Relaxed structures from a DFT study of Rh on Mo's site at the ⟨100⟩ edge dislocation in Mo (Im-3m)

They can include metastable forms and reference structures, such as a clean host or a free molecule. Learned potentials proposed many of the starting structures, and made any amorphous part.

The defect in the dipole's cell (Mo587Rh), relaxed in PBEsol with the first 382 atoms held:
588
Lattice="33.1361 0 0 0.0801 30.9729 2.2131 0 0 8.8525" pbc="T T T"
Mo 2.434 0.115 2.214
Mo 15.677 0.063 2.215
Mo 5.752 0.269 2.214
Mo 12.323 0.321 2.215
Mo 9.05 0.395 2.215
Mo 23.997 1.814 2.214
Mo 20.755 1.873 2.214
Mo 27.247 1.895 2.215
Mo 30.522 2.029 2.214
Mo 17.471 2.063 2.214
Mo 0.67 2.172 2.214
Mo 3.99 2.324 2.214
Mo 14.122 2.3 2.215
Mo 7.349 2.524 2.214
Mo 10.694 2.629 2.215
Mo 22.416 4.029 2.215
Mo 25.617 4.036 2.215
Mo 19.206 4.133 2.215
Mo 28.83 4.128 2.214
Mo 15.973 4.303 2.215
Mo 32.056 4.253 2.214
Mo 2.166 4.386 2.214
Mo 5.458 4.538 2.214
Mo 12.685 4.525 2.216
Mo 8.857 4.796 2.215
Mo 24.039 6.228 2.215
Mo 20.884 6.273 2.215
Mo 27.196 6.273 2.215
Mo 17.724 6.394 2.215
Mo 30.359 6.372 2.214
Mo 0.39 6.494 2.215
Mo 3.573 6.622 2.215
Mo 11.289 6.626 2.218
Mo 14.548 6.554 2.215
Mo 6.757 6.777 2.215
Mo 19.416 8.543 2.215
Mo 22.511 8.459 2.215
Mo 25.614 8.457 2.215
Mo 28.721 8.528 2.214
Mo 31.82 8.642 2.214
Mo 16.344 8.687 2.215
Mo 1.76 8.773 2.214
Mo 13.34 8.846 2.216
Mo 4.787 8.926 2.214
Mo 7.712 9.121 2.216
Mo 10.466 9.086 2.216
Mo 21.018 10.728 2.215
Mo 24.078 10.677 2.214
Mo 27.144 10.715 2.214
Mo 30.202 10.817 2.214
Mo 17.98 10.856 2.215
Mo 0.104 10.951 2.214
Mo 14.979 11.032 2.215
Mo 3.113 11.105 2.214
Mo 12.019 11.245 2.215
Mo 6.087 11.284 2.215
Mo 9.059 11.44 2.216
Mo 31.664 13.139 2.214
Mo 16.539 13.212 2.215
Mo 1.531 13.295 2.214
Mo 13.554 13.409 2.215
Mo 4.524 13.46 2.214
Mo 7.526 13.598 2.215
Mo 10.556 13.59 2.215
Mo 33.128 15.487 2.214
Mo 2.993 15.645 2.214
Mo 15.066 15.583 2.214
Mo 6.005 15.781 2.215
Mo 9.036 15.83 2.215
Mo 12.066 15.757 2.214
Mo 1.456 17.835 2.215
Mo 13.58 17.935 2.214
Mo 4.477 17.969 2.215
Mo 10.555 18.044 2.214
Mo 7.514 18.054 2.215
Mo 2.918 20.157 2.215
Mo 12.102 20.246 2.214
Mo 5.977 20.26 2.215
Mo 9.043 20.297 2.214
Mo 4.4 22.446 2.214
Mo 7.506 22.517 2.214
Mo 10.61 22.515 2.213
Mo 2.761 24.602 2.214
Mo 5.925 24.702 2.214
Mo 9.081 24.747 2.214
Mo 12.236 24.702 2.214
Mo 1.064 26.721 2.214
Mo 4.29 26.847 2.214
Mo 13.915 26.841 2.214
Mo 7.504 26.938 2.214
Mo 10.705 26.945 2.214
Mo 32.45 28.802 2.214
Mo 2.599 28.945 2.214
Mo 15.65 28.911 2.214
Mo 5.874 29.08 2.214
Mo 12.366 29.101 2.214
Mo 9.124 29.161 2.214
Mo 17.444 30.911 2.214
Mo 30.687 30.859 2.214
Mo 0.778 0.038 4.427
Mo 4.091 0.192 4.427
Mo 13.983 0.196 4.428
Mo 7.407 0.346 4.428
Mo 10.68 0.395 4.428
Mo 22.375 1.824 4.427
Mo 25.617 1.842 4.427
Mo 19.115 1.961 4.427
Mo 28.881 1.958 4.428
Mo 32.161 2.1 4.427
Mo 2.322 2.247 4.427
Mo 15.801 2.174 4.428
Mo 5.661 2.414 4.427
Mo 12.339 2.514 4.428
Mo 9 2.595 4.428
Mo 24.013 4.018 4.428
Mo 20.811 4.069 4.428
Mo 27.222 4.077 4.428
Mo 17.583 4.215 4.428
Mo 30.44 4.188 4.428
Mo 0.538 4.319 4.428
Mo 14.342 4.405 4.428
Mo 3.791 4.456 4.427
Mo 7.144 4.661 4.428
Mo 10.455 4.899 4.429
Mo 22.459 6.238 4.428
Mo 25.615 6.241 4.428
Mo 19.301 6.326 4.428
Mo 28.774 6.317 4.427
Mo 31.938 6.432 4.428
Mo 16.128 6.475 4.428
Mo 1.97 6.557 4.427
Mo 12.932 6.615 4.43
Mo 5.148 6.69 4.428
Mo 8.415 6.878 4.427
Mo 24.06 8.447 4.428
Mo 20.96 8.493 4.428
Mo 27.167 8.486 4.428
Mo 17.872 8.609 4.428
Mo 30.271 8.582 4.427
Mo 0.225 8.705 4.427
Mo 3.281 8.844 4.428
Mo 14.824 8.769 4.429
Mo 11.86 8.926 4.429
Mo 6.259 9.002 4.428
Mo 9.098 9.301 4.43
Mo 22.546 10.692 4.428
Mo 25.611 10.685 4.427
Mo 19.496 10.786 4.428
Mo 28.675 10.76 4.427
Mo 16.474 10.94 4.428
Mo 31.725 10.88 4.427
Mo 1.613 11.026 4.427
Mo 13.495 11.123 4.428
Mo 4.602 11.191 4.428
Mo 7.555 11.398 4.428
Mo 10.557 11.389 4.429
Mo 0.031 13.216 4.427
Mo 15.046 13.31 4.428
Mo 3.028 13.378 4.427
Mo 6.022 13.54 4.428
Mo 12.062 13.508 4.428
Mo 9.043 13.622 4.428
Mo 1.492 15.567 4.427
Mo 4.498 15.715 4.428
Mo 13.567 15.676 4.427
Mo 7.518 15.821 4.428
Mo 10.553 15.811 4.428
Mo 2.965 17.906 4.428
Mo 5.994 18.022 4.428
Mo 12.071 18.002 4.427
Mo 9.035 18.062 4.428
Mo 4.446 20.214 4.428
Mo 7.51 20.289 4.427
Mo 10.575 20.283 4.427
Mo 2.85 22.392 4.428
Mo 5.954 22.488 4.427
Mo 9.06 22.527 4.427
Mo 12.161 22.481 4.427
Mo 4.346 24.657 4.427
Mo 7.506 24.734 4.427
Mo 10.661 24.736 4.427
Mo 2.68 26.786 4.427
Mo 5.898 26.898 4.427
Mo 12.31 26.905 4.427
Mo 9.107 26.956 4.427
Mo 0.96 28.874 4.427
Mo 4.24 29.016 4.427
Mo 14.005 29.014 4.428
Mo 7.503 29.132 4.427
Mo 10.745 29.151 4.428
Mo 32.342 30.936 4.427
Mo 2.434 0.115 6.641
Mo 15.677 0.063 6.641
Mo 5.753 0.269 6.64
Mo 12.323 0.321 6.641
Mo 9.05 0.395 6.641
Mo 23.997 1.814 6.641
Mo 20.755 1.873 6.64
Mo 27.247 1.895 6.641
Mo 30.522 2.029 6.641
Mo 17.471 2.063 6.641
Mo 0.67 2.172 6.641
Mo 3.99 2.324 6.64
Mo 14.122 2.3 6.641
Mo 7.349 2.524 6.641
Mo 10.694 2.629 6.641
Mo 22.416 4.029 6.641
Mo 25.617 4.036 6.641
Mo 19.206 4.133 6.641
Mo 28.83 4.128 6.641
Mo 15.973 4.303 6.641
Mo 32.056 4.253 6.641
Mo 2.166 4.386 6.641
Mo 5.458 4.538 6.64
Mo 12.685 4.525 6.642
Mo 8.857 4.797 6.641
Mo 24.039 6.228 6.641
Mo 20.884 6.273 6.641
Mo 27.196 6.273 6.641
Mo 17.724 6.394 6.641
Mo 30.359 6.372 6.64
Mo 0.39 6.494 6.641
Mo 3.573 6.622 6.641
Mo 11.289 6.626 6.643
Mo 14.548 6.554 6.642
Mo 6.757 6.777 6.641
Mo 19.416 8.543 6.641
Mo 22.511 8.459 6.641
Mo 25.614 8.457 6.641
Mo 28.721 8.528 6.641
Mo 31.82 8.642 6.64
Mo 16.344 8.687 6.642
Mo 1.76 8.773 6.64
Mo 13.34 8.846 6.643
Mo 4.787 8.926 6.641
Mo 7.712 9.121 6.642
Mo 10.466 9.086 6.643
Mo 21.018 10.728 6.641
Mo 24.078 10.677 6.641
Mo 27.144 10.715 6.64
Mo 30.202 10.817 6.64
Mo 17.98 10.856 6.641
Mo 0.104 10.951 6.64
Mo 14.979 11.032 6.641
Mo 3.113 11.105 6.64
Mo 12.019 11.245 6.641
Mo 6.087 11.284 6.641
Mo 9.059 11.44 6.642
Mo 31.664 13.139 6.64
Mo 16.539 13.212 6.641
Mo 1.531 13.295 6.64
Mo 13.554 13.409 6.641
Mo 4.524 13.46 6.64
Mo 7.526 13.598 6.641
Mo 10.556 13.59 6.641
Mo 33.128 15.487 6.64
Mo 2.993 15.645 6.641
Mo 15.066 15.583 6.64
Mo 6.005 15.781 6.641
Mo 9.036 15.83 6.641
Mo 12.066 15.757 6.641
Mo 1.456 17.835 6.641
Mo 13.58 17.935 6.64
Mo 4.477 17.969 6.641
Mo 10.555 18.044 6.64
Mo 7.514 18.054 6.641
Mo 2.918 20.157 6.641
Mo 12.102 20.246 6.64
Mo 5.977 20.26 6.641
Mo 9.043 20.297 6.64
Mo 4.4 22.446 6.641
Mo 7.506 22.517 6.64
Mo 10.61 22.515 6.64
Mo 2.761 24.602 6.641
Mo 5.925 24.702 6.64
Mo 9.081 24.747 6.64
Mo 12.236 24.702 6.64
Mo 1.064 26.721 6.64
Mo 4.29 26.847 6.64
Mo 13.915 26.841 6.64
Mo 7.504 26.938 6.64
Mo 10.705 26.945 6.64
Mo 32.45 28.802 6.641
Mo 2.599 28.945 6.64
Mo 15.65 28.911 6.64
Mo 5.874 29.08 6.64
Mo 12.366 29.101 6.641
Mo 9.124 29.161 6.64
Mo 17.444 30.911 6.64
Mo 30.687 30.859 6.641
Mo 0.778 0.038 8.854
Mo 4.091 0.192 8.854
Mo 13.983 0.196 8.854
Mo 7.407 0.346 8.854
Mo 10.68 0.395 8.855
Mo 22.375 1.824 8.854
Mo 25.617 1.842 8.854
Mo 19.115 1.961 8.854
Mo 28.881 1.958 8.855
Mo 32.161 2.1 8.854
Mo 2.322 2.247 8.854
Mo 15.801 2.174 8.855
Mo 5.661 2.414 8.854
Mo 12.339 2.514 8.855
Mo 9 2.595 8.855
Mo 24.013 4.018 8.855
Mo 20.811 4.069 8.854
Mo 27.222 4.077 8.854
Mo 17.583 4.215 8.854
Mo 30.44 4.188 8.854
Mo 0.538 4.319 8.854
Mo 14.341 4.405 8.855
Mo 3.791 4.456 8.854
Mo 7.144 4.661 8.855
Mo 10.456 4.897 8.856
Mo 22.459 6.238 8.855
Mo 25.615 6.241 8.855
Mo 19.301 6.326 8.855
Mo 28.774 6.317 8.854
Mo 31.938 6.432 8.855
Mo 16.128 6.475 8.855
Mo 1.97 6.557 8.854
Mo 12.932 6.615 8.857
Mo 5.148 6.69 8.855
Mo 8.415 6.878 8.854
Mo 24.06 8.447 8.855
Mo 20.96 8.493 8.855
Mo 27.167 8.486 8.854
Mo 17.872 8.609 8.855
Mo 30.271 8.582 8.854
Mo 0.225 8.705 8.854
Mo 3.281 8.844 8.854
Mo 14.824 8.769 8.856
Mo 11.86 8.926 8.856
Mo 6.259 9.002 8.855
Mo 9.098 9.301 8.856
Mo 22.546 10.692 8.854
Mo 25.611 10.685 8.854
Mo 19.496 10.786 8.855
Mo 28.675 10.76 8.854
Mo 16.474 10.94 8.855
Mo 31.725 10.88 8.854
Mo 1.613 11.026 8.854
Mo 13.495 11.123 8.855
Mo 4.602 11.192 8.854
Mo 7.555 11.398 8.854
Mo 10.557 11.389 8.855
Mo 0.031 13.216 8.854
Mo 15.046 13.31 8.855
Mo 3.028 13.378 8.854
Mo 6.022 13.54 8.855
Mo 12.062 13.508 8.855
Mo 9.043 13.622 8.855
Mo 1.492 15.567 8.854
Mo 4.498 15.715 8.855
Mo 13.567 15.676 8.854
Mo 7.518 15.821 8.855
Mo 10.553 15.811 8.854
Mo 2.965 17.906 8.854
Mo 5.994 18.022 8.855
Mo 12.071 18.002 8.854
Mo 9.035 18.062 8.854
Mo 4.446 20.214 8.854
Mo 7.51 20.289 8.854
Mo 10.575 20.283 8.854
Mo 2.85 22.392 8.854
Mo 5.954 22.488 8.854
Mo 9.06 22.527 8.854
Mo 12.161 22.481 8.854
Mo 4.346 24.657 8.854
Mo 7.506 24.734 8.854
Mo 10.661 24.736 8.853
Mo 2.68 26.786 8.854
Mo 5.898 26.898 8.854
Mo 12.31 26.905 8.854
Mo 9.107 26.956 8.854
Mo 0.96 28.874 8.854
Mo 4.24 29.016 8.854
Mo 14.005 29.014 8.854
Mo 7.503 29.132 8.854
Mo 10.745 29.151 8.854
Mo 32.342 30.936 8.854
Mo 22.565 12.932 2.215
Mo 25.606 12.921 2.214
Mo 19.54 13.042 2.215
Mo 28.644 13.005 2.215
Mo 24.084 15.144 2.216
Mo 21.054 15.22 2.215
Mo 27.117 15.188 2.214
Mo 30.129 15.329 2.215
Mo 18.055 15.395 2.215
Mo 22.566 17.39 2.212
Mo 25.592 17.372 2.216
Mo 28.595 17.515 2.214
Mo 19.572 17.577 2.214
Mo 31.588 17.68 2.214
Mo 16.585 17.767 2.214
Mo 24.068 19.548 2.182
Mo 27.028 19.686 2.21
Mo 21.122 19.75 2.207
Mo 18.155 19.95 2.211
Mo 30.003 19.87 2.212
Mo 33.013 20.025 2.215
Mo 15.147 20.12 2.214
Mo 22.697 21.942 2.223
Mo 28.313 22.049 2.211
Mo 19.819 22.131 2.209
Mo 31.351 22.202 2.213
Mo 1.297 22.333 2.213
Mo 16.791 22.288 2.212
Mo 13.71 22.43 2.212
Mo 26.327 24.192 2.208
Mo 21.824 24.344 2.228
Mo 29.534 24.349 2.211
Mo 18.577 24.42 2.212
Mo 32.724 24.479 2.214
Mo 15.399 24.578 2.213
Mo 24.252 26.182 2.219
Mo 27.65 26.429 2.212
Mo 20.426 26.458 2.209
Mo 30.948 26.584 2.213
Mo 17.147 26.669 2.213
Mo 22.425 28.345 2.212
Mo 25.77 28.448 2.212
Mo 29.127 28.646 2.214
Mo 18.996 28.676 2.213
Mo 24.071 30.58 2.214
Mo 20.797 30.656 2.214
Mo 27.367 30.702 2.213
Mo 25.403 21.864 2.252
Mo 24.085 12.911 4.427
Mo 21.049 12.975 4.428
Mo 27.127 12.952 4.427
Mo 18.036 13.12 4.428
Mo 30.156 13.067 4.427
Mo 22.568 15.166 4.427
Mo 25.602 15.152 4.427
Mo 19.555 15.305 4.427
Mo 28.623 15.259 4.427
Mo 31.629 15.408 4.427
Mo 16.561 15.49 4.427
Mo 24.078 17.365 4.427
Mo 27.099 17.431 4.427
Mo 21.063 17.475 4.427
Mo 30.092 17.597 4.428
Mo 18.08 17.672 4.427
Mo 33.089 17.759 4.428
Mo 15.088 17.858 4.427
Mo 22.57 19.59 4.426
Mo 25.566 19.576 4.427
Mo 28.516 19.783 4.427
Mo 19.643 19.866 4.426
Mo 31.505 19.949 4.427
Mo 16.657 20.036 4.427
Mo 1.395 20.094 4.428
Mo 13.628 20.189 4.427
Mo 24.028 21.65 4.426
Mo 26.88 21.969 4.427
Mo 21.267 22.071 4.425
Mo 29.845 22.13 4.427
Mo 18.298 22.208 4.426
Mo 32.894 22.27 4.428
Mo 15.252 22.364 4.426
Mo 24.678 24.101 4.428
Mo 27.961 24.285 4.427
Mo 20.176 24.369 4.425
Mo 31.141 24.417 4.428
Mo 1.179 24.542 4.427
Mo 16.993 24.499 4.427
Mo 13.821 24.647 4.427
Mo 22.659 26.075 4.426
Mo 25.964 26.312 4.427
Mo 29.323 26.516 4.427
Mo 18.776 26.574 4.427
Mo 32.579 26.654 4.427
Mo 15.538 26.759 4.427
Mo 24.118 28.387 4.427
Mo 20.779 28.465 4.426
Mo 27.458 28.557 4.428
Mo 30.795 28.725 4.428
Mo 17.317 28.8 4.427
Mo 22.44 30.58 4.427
Mo 25.714 30.627 4.427
Mo 19.137 30.779 4.427
Mo 29.029 30.78 4.428
Mo 22.565 12.932 6.64
Mo 25.606 12.921 6.64
Mo 19.54 13.042 6.64
Mo 28.644 13.005 6.639
Mo 24.083 15.144 6.638
Mo 21.054 15.22 6.639
Mo 27.117 15.188 6.639
Mo 30.129 15.329 6.64
Mo 18.055 15.395 6.64
Mo 22.566 17.39 6.641
Mo 25.593 17.372 6.639
Mo 28.595 17.515 6.641
Mo 19.572 17.577 6.64
Mo 31.588 17.681 6.641
Mo 16.585 17.767 6.64
Mo 21.122 19.75 6.646
Mo 27.028 19.686 6.644
Mo 18.155 19.949 6.642
Mo 30.003 19.87 6.644
Mo 33.014 20.025 6.641
Mo 15.147 20.12 6.64
Mo 22.695 21.94 6.628
Mo 25.402 21.866 6.6
Mo 28.313 22.048 6.643
Mo 19.818 22.132 6.641
Mo 31.351 22.201 6.642
Mo 1.297 22.333 6.642
Mo 16.791 22.288 6.64
Mo 13.71 22.43 6.642
Mo 26.327 24.192 6.646
Mo 21.823 24.343 6.622
Mo 29.533 24.349 6.643
Mo 18.577 24.42 6.641
Mo 32.724 24.479 6.64
Mo 15.399 24.577 6.64
Mo 24.252 26.182 6.636
Mo 27.65 26.429 6.643
Mo 20.427 26.458 6.642
Mo 30.948 26.585 6.642
Mo 17.148 26.669 6.642
Mo 22.424 28.345 6.642
Mo 25.771 28.448 6.643
Mo 29.127 28.646 6.641
Mo 18.996 28.676 6.641
Mo 24.071 30.58 6.641
Mo 20.797 30.656 6.639
Mo 27.367 30.702 6.642
Mo 24.069 19.548 6.671
Mo 24.085 12.912 8.853
Mo 21.049 12.974 8.854
Mo 27.128 12.951 8.853
Mo 18.036 13.121 8.854
Mo 30.157 13.068 8.853
Mo 22.566 15.164 8.853
Mo 25.602 15.151 8.853
Mo 19.553 15.303 8.854
Mo 28.625 15.256 8.853
Mo 31.629 15.408 8.854
Mo 16.561 15.491 8.854
Mo 24.077 17.341 8.853
Mo 27.108 17.41 8.853
Mo 21.054 17.459 8.853
Mo 30.095 17.596 8.854
Mo 18.078 17.671 8.853
Mo 33.089 17.761 8.854
Mo 15.087 17.859 8.853
Mo 25.582 19.531 8.854
Mo 22.548 19.567 8.853
Mo 28.515 19.786 8.853
Mo 19.64 19.869 8.853
Mo 16.656 20.04 8.853
Mo 31.505 19.953 8.854
Mo 1.395 20.095 8.854
Mo 13.629 20.189 8.853
Rh 24.088 21.602 8.852
Mo 26.788 21.962 8.853
Mo 21.373 22.064 8.852
Mo 29.808 22.129 8.853
Mo 18.339 22.21 8.852
Mo 32.886 22.27 8.854
Mo 15.262 22.364 8.853
Mo 24.563 24.108 8.854
Mo 20.196 24.35 8.852
Mo 27.944 24.272 8.853
Mo 31.138 24.413 8.854
Mo 1.178 24.542 8.853
Mo 16.996 24.496 8.853
Mo 13.821 24.646 8.853
Mo 22.669 26.05 8.853
Mo 25.947 26.291 8.854
Mo 29.314 26.51 8.854
Mo 18.782 26.565 8.853
Mo 32.577 26.652 8.853
Mo 15.539 26.757 8.853
Mo 24.115 28.383 8.853
Mo 20.776 28.468 8.853
Mo 27.449 28.548 8.854
Mo 30.795 28.724 8.854
Mo 17.32 28.799 8.853
Mo 22.441 30.58 8.853
Mo 25.716 30.628 8.854
Mo 19.137 30.779 8.853
Mo 29.028 30.779 8.854
